Calculated properties

## ordered Cd0.75Zn0.25Se [P21, no. 4]
HSE06@PBE results
computed smallest direct gap: 1.541 eV